rhombohedral Au₃CuSn₃ intermetallic (R3̄) by r2SCAN => formation energy per atom -0.01 eV/atom